Calculated properties

Crystal & Symmetry & Functional & Remark & Mean electron mass [m_e] \\
\hline
IrAlCl$_6$ & C2/m & optB88-vdW & doubtful & 3.02 \\